Simulation summary

crystal & space group & functional & remark & magnetization M [μ_B/atom] \\
\hline
RhPd$_{2}$Se$_{6}$ & P$\bar{3}$1m, #162 & r2SCAN & - & 0.0 \\
CuMnC$_{2}$O$_{6}$ & P$\bar{1}$, #2 & r2SCAN+U & - & 0.4 \\
TaCrSrRaO$_{6}$ & F$\bar{4}$3m, #216 & r2SCAN & - & 0.0 \\
RhMn$_{4}$ & I4/m, #87 & r2SCAN & - & 0.0 \\
GdCu2In & Fm-3m & PBE & - & 0.0 \\
WNb & Fd$\bar{3}$m, #227 & r2SCAN & - & 0.0 \\
L21 MnRu$_{2}$Sb & - & r2SCAN & - & 0.0 \\
WRuB4 & Pmmn & PBE & - & 0.0 \\
tetragonal Mn2TiK4As4 & I-42m & r2SCANh & - & 0.0 \\
Ag$_{3}$Tl$_{2}$NaS$_{3}$ & P6$_{3}$/mmc, #194 & r2SCAN+rVV10 & - & 0.0 \\
InAgAt$_{4}$ & I$\bar{4}$, #82 & HSE06 & - & 0.0 \\
MnNaCs$_{2}$F$_{6}$ & C2/m, #12 & r2SCAN+U & the magnetic order is undecided & 0.4 \\
PdRb$_{2}$I$_{5}$Br & P42$_{1}$2, #90 & r2SCAN+rVV10 & - & 0.0 \\
MnLiTe$_{2}$ & P312, #149 & r2SCAN & - & 1.0 \\
Na5Sc3Mo2O10 & C2/m & r2SCAN & - & 0.0 \\
Mn$_{2}$CoLi$_{4}$N$_{3}$ & C2, #5 & r2SCAN+rVV10 & - & 0.0 \\
PdAgLiI$_{6}$ & R$\bar{3}$, #148 & r2SCAN+rVV10 & - & 0.0 \\
Co3V2O8 & C2/m & r2SCAN+U & - & 0.0 \\
CaMnCr2O6 & Amm2 & r2SCAN+U & - & 0.0 \\
LuSCl & P2$_{1}$/c, #14 & r2SCAN & - & 0.0 \\
AlYCaO$_{4}$ & Cmcm, #63 & r2SCAN & - & 0.0 \\
PbCaSiO$_{5}$ & C2/c, #15 & PBE & - & 0.0 \\
MoK$_{2}$Cl$_{6}$ & I4/m, #87 & r2SCAN+U+rVV10 & - & 0.0 \\
MoNb & Cmmm, #65 & r2SCAN & - & 0.0 \\
VNaO$_{2}$ & I4$_{1}$/a, #88 & r2SCAN+U & - & 0.0 \\
RbGd2MnO5 & P4/mbm & PBE & - & 1.1 \\
CoPdZn2 & Fm-3m & PBEsol & the magnetic order is undecided & 0.0 \\
VFe$_{3}$O$_{6}$ & R$\bar{3}$, #148 & r2SCAN+U & - & 0.3 \\
MgFe2F6 & P1 & r2SCAN+U & - & 0.4 \\
NaRuO3 & C2/m & r2SCAN+rVV10 & - & 0.0 \\
GaZnNd$_{2}$ & Fm$\bar{3}$m, #225 & r2SCAN & 4f moments left out & 0.0 \\
V$_{4}$La$_{3}$NaO$_{12}$ & P1, #1 & r2SCAN+U & - & 0.0 \\